Simulation summary

amorphous InGaZnO4 (cooled at 270 K/ps), In atom (bonded to 6 O at 2.09 to 2.59 Å), defect-free, quenched sample 2 by DFT (r2SCAN) (remark: such values missed their lab check, which had only other elements; a learned potential made the glass; the sign means little, as η is near 1) -> C_Q(¹¹⁵In) -239 MHz, EFG asymmetry parameter η 0.94